When tetrakis(dimethylamido)hafnium adsorbed on a full inhibitor layer of trimethoxy(phenyl)silane (bound by SiPh(OMe)3 + H* → SiC8H11O2* + CH4O; 2.1 per nm²), less one molecule per cell, on amorphous SiO$_{2}$ with 4.1 OH/nm² (1.45 nm² periodic slab model) is calculated with transition-state theory on HSE06-D3(BJ)//r2SCAN+rVV10 (remark: not checked against measurements; one patch of a glass that a learned potential made; the reference layer relaxed to a lower form; the slab has a lower form; with estimated vibrations), the Arrhenius parameter E$_{a}$ of molecular desorption at 250 °C is 1.03 eV, the lg(k$_{des}$/s⁻¹), molecular desorption, T = 150 °C is 6.8, the lg(k$_{des}$/s⁻¹), molecular desorption, T = 250 °C is 9.2 and the lg(k$_{des}$/s⁻¹), molecular desorption, T = 350 °C is 10.8.